Simulation summary

According to HSE06, ordered Ga2P0.5Sb0.5Bi (P-42m) (remark: doubtful: it includes the strain energy of another functional's geometry) has a Ga4PBi3–Ga4PSb3 mixing energy (P-43m endmembers as reference) of 4.809 meV atom⁻¹.